Calculated properties

Formula  System  Method  Remark  Result
a bilayer of ZrSSe (Se-Zr-S from the bottom) on PtSe2 in AbC CaB stacking  sites lettered from the bottom, anions in capitals, strained to a common lattice  optB86b-vdW  not checked against measurements; sensitive to the choice of valence shells  energy relative to AbC AbC stacking 105.71 meV per unit cell; interlayer spacing between the facing atomic planes 3.638 Å
PtSSe (S/Pt/Se, bottom to top) atop monolayer HfS<sub>2</sub>, AbC CaB stacking  stacking order: bottom → top, anions: uppercase, in-plane lattices: strained to match  LDA  not checked against measurements  energy relative to AbC AbC stacking 96.91 meV per unit cell; interlayer spacing between the facing atomic planes 3.452 Å; electrostatic potential step (vacuum above minus below) 797.9 mV
bilayer of ZrSSe (Se-Zr-S from the bottom) on ZrSSe (S-Zr-Se from the bottom) with its upper layer shifted 1/6 of the cell's long diagonal from AbC CaB stacking  A/B/C lettering from the lowest plane up, upper case for anions, AbC AbC at a shift of 1/3  r²SCAN+rVV10  not checked against measurements  energy relative to AbC AbC stacking 54.19 meV per unit cell; interlayer spacing between the facing atomic planes 3.454 Å
parallel bilayer of CdI2-type ZnBr2 on HfSe2 with its upper layer shifted 7/12 of the cell's long diagonal from AbC CaB stacking  AbC AbC at 1/3, sites lettered bottom first, anions capitalized, common strained lattice  r²SCAN+rVV10  not checked against measurements  energy relative to AbC AbC stacking 13.57 meV per unit cell; interlayer spacing between the facing atomic planes 3.330 Å; electrostatic potential step (vacuum above minus below) 58.9 mV
a bilayer of ZrSSe (Se-Zr-S from the bottom) on ZrS2 midway between AbC AbC and AbC BcA stacking  sites lettered from the bottom, anions in capitals, strained to a common lattice  HSE06-D3(BJ) on r²SCAN+rVV10 geometries  not checked against measurements; sensitive to the layer spacing, which this method didn't relax  energy relative to AbC AbC stacking 39.85 meV per unit cell
parallel bilayer of CdI2 midway between AbC AbC and AbC BcA stacking  site order: bottom to top, uppercase = anion  HSE06-D3(BJ) on r²SCAN+rVV10 geometries  not checked against measurements; sensitive to the layer spacing, which this method didn't relax  energy relative to AbC AbC stacking 24.95 meV per unit cell
parallel bilayer of CdI<sub>2</sub>-type ZnBr<sub>2</sub> on ZrS<sub>2</sub> in AbC BcA stacking  stacking order: bottom → top, anions: uppercase, in-plane lattices: strained to match  HSE06-D3(BJ) on r²SCAN+rVV10 geometries  not checked against measurements; sensitive to the layer spacing, which this method didn't relax  energy relative to AbC AbC stacking 13.56 meV per unit cell
a bilayer of SnSSe (S-Sn-Se from the bottom) on ZrS2 midway between AbC AbC and AbC BcA stacking  sites lettered from the bottom, anions in capitals, strained to a common lattice  HSE06-D3(BJ) on r²SCAN+rVV10 geometries  not checked against measurements; sensitive to the layer spacing, which this method didn't relax  energy relative to AbC AbC stacking 33.26 meV per unit cell
a bilayer of SnSSe (S-Sn-Se from the bottom) on SnSe2 in AbC CaB stacking  sites lettered from the bottom, anions in capitals, strained to a common lattice  HSE06-D3(BJ) on r²SCAN+rVV10 geometries  not checked against measurements; sensitive to the layer spacing, which this method didn't relax  energy relative to AbC AbC stacking 134.67 meV per unit cell
a parallel bilayer of CdI2-type ZnCl2 on HfS2 in AbC BcA stacking  sites lettered from the bottom, anions in capitals, strained to a common lattice  r²SCAN+rVV10  not checked against measurements  energy relative to AbC AbC stacking 7.11 meV per unit cell; interlayer spacing between the facing atomic planes 3.132 Å; electrostatic potential step (vacuum above minus below) 45.7 mV; interlayer shear mode of rigid layers 14.3 cm-1; interlayer breathing mode of rigid layers 33.8 cm-1; electron transfer from the lower layer to the upper -1.25 ×10¹² cm⁻²
parallel bilayer of CaI2 in AbC CaB stacking  site order: bottom to top, uppercase = anion  optB86b-vdW  not checked against measurements; sensitive to the choice of valence shells  energy relative to AbC AbC stacking 79.66 meV per unit cell; interlayer spacing between the facing atomic planes 4.143 Å
HfSSe (S-Hf-Se from the bottom) on HfS<sub>2</sub> at an upper-layer sliding of 5/12 of the long cell diagonal from AbC CaB stacking  AbC AbC at 1/3, sites lettered bottom first, anions capitalized, common strained lattice  r²SCAN+rVV10  not checked against measurements  energy relative to AbC AbC stacking 10.77 meV per unit cell; interlayer spacing between the facing atomic planes 3.095 Å; electrostatic potential step (vacuum above minus below) -33.2 mV
parallel bilayer of CdI2-type ZnBr2 on SnSe2 in AbC CaB stacking  stacking order: bottom → top, anions: uppercase, in-plane lattices: strained to match  LDA  not checked against measurements  energy relative to AbC AbC stacking 56.23 meV per unit cell; interlayer spacing between the facing atomic planes 3.741 Å; electrostatic potential step (vacuum above minus below) 72.9 mV
bilayer of SnSSe (S-Sn-Se from the bottom) with its upper layer shifted 1/6 of the cell's long diagonal from AbC CaB stacking  A/B/C lettering from the lowest plane up, upper case for anions, AbC AbC at a shift of 1/3  r²SCAN+rVV10  not checked against measurements  energy relative to AbC AbC stacking 51.75 meV per unit cell; interlayer spacing between the facing atomic planes 3.518 Å; electrostatic potential step (vacuum above minus below) 585.9 mV
ZrSSe (Se-Zr-S from the bottom) on SnSe<sub>2</sub> at an upper-layer sliding of 7/12 of the long cell diagonal from AbC CaB stacking  AbC AbC at 1/3, sites lettered bottom first, anions capitalized, common strained lattice  r²SCAN+rVV10  not checked against measurements  energy relative to AbC AbC stacking 20.12 meV per unit cell; interlayer spacing between the facing atomic planes 3.238 Å; electrostatic potential step (vacuum above minus below) 100.5 mV